Task: estimate the r²SCAN result for zinc-blende GeSi (no spin).
Answer: ΔHf 0.01 eV per atom

Q: What does r²SCAN give for Zr2Hf6C (space group P-3m1) (no spin)?
A: The ΔHf is -0.24 eV per atom.

Task: estimate the r²SCAN result for Al3Zr5C2 (space group C2/c) (no spin).
Answer: ΔHf -0.68 eV per atom

Task: estimate the r²SCAN result for SrSnO2 (space group C2/c).
Answer: ΔHf -2.17 eV per atom

Task: estimate the r2SCAN+rVV10 result for OsRhYS5 (space group C2/m).
Answer: ΔHf -1.00 eV per atom

Q: What does r²SCAN give for CoFe7Zr4 (space group P-3m1)?
A: The ΔHf is -0.21 eV per atom.

Q: What does r²SCAN give for Ta3C (space group R-3m)?
A: The ΔHf is -0.43 eV per atom.

Task: estimate the r2SCAN+rVV10 result for CsTlCrGeBr6 (space group F-43m).
Answer: ΔHf -1.07 eV per atom

Task: estimate the r2SCAN+U+rVV10 result for NiCoSnO5 (space group P-1).
Answer: ΔHf -1.14 eV per atom

Q: What does HSE06+D3 give for (C4H4N2)(As4O6)2 (space group C2/m)?
A: The ΔHf is -0.75 eV per atom.

Task: estimate the r²SCAN result for MoHfZnO6 (space group I4_1/amd).
Answer: ΔHf -2.50 eV per atom

Q: What does r²SCAN give for Au6Ti (space group R-3)?
A: The ΔHf is -0.20 eV per atom.

Q: What does r2SCAN+rVV10 give for FeGeTe3 (space group R-3)?
A: The ΔHf is -0.02 eV per atom.

Q: What does r2SCAN+D4 give for 1T-HfTe2?
A: The ΔHf is -0.99 eV per atom.

Task: estimate the r²SCAN result for In2Co2Si3 (space group P3).
Answer: ΔHf -0.23 eV per atom

Q: What does r²SCAN give for TcGaO4 (space group I4_1md)?
A: The ΔHf is -1.75 eV per atom.

Q: What does r²SCAN give for Hf3B (space group Pmc2_1)?
A: The ΔHf is -0.39 eV per atom.

Q: What does r2SCAN+rVV10 give for IrSnO4 (space group P2/m)?
A: The ΔHf is -1.46 eV per atom.

Q: What does r²SCAN give for Hf5Y3Si5 (space group P4/mbm)?
A: The ΔHf is -0.78 eV per atom.

Task: estimate the r²SCAN result for Ta6C5 (space group C2/m).
Answer: ΔHf -0.72 eV per atom

Q: What does r²SCAN give for Cu4Ru2Si (space group R-3m)?
A: The ΔHf is 0.01 eV per atom.

Task: estimate the r²SCAN result for W7Ta4Hf2 (space group R-3m).
Answer: ΔHf -0.06 eV per atom

Task: estimate the r2SCAN+rVV10 result for MgCdSb2 (space group R3m).
Answer: ΔHf -0.10 eV per atom

Task: estimate the r²SCAN result for Ba2Sr2BeO5 (space group C2/m).
Answer: ΔHf -2.86 eV per atom

Task: estimate the r²SCAN result for HfMn3SrN5 (space group Cmcm).
Answer: ΔHf -0.89 eV per atom

Task: estimate the r²SCAN result for Be3Mn (space group Pmm2).
Answer: ΔHf -0.17 eV per atom

Q: What does r²SCAN give for VCaO3F (space group Pnma)?
A: The ΔHf is -3.18 eV per atom.

Q: What does r²SCAN give for Mo2HfO5 (space group Cc)?
A: The ΔHf is -2.51 eV per atom.

Q: What does r²SCAN give for MoHf5N6 (space group C2/m)?
A: The ΔHf is -1.64 eV per atom.

Task: estimate the r²SCAN result for SrCoN (space group I4/mmm).
Answer: ΔHf -0.53 eV per atom

Task: estimate the r2SCAN+rVV10 result for LaYNiS5 (space group P4/nmm).
Answer: ΔHf -1.55 eV per atom

Task: estimate the r²SCAN result for CrLiK2H6 (space group P-3m1).
Answer: ΔHf -0.34 eV per atom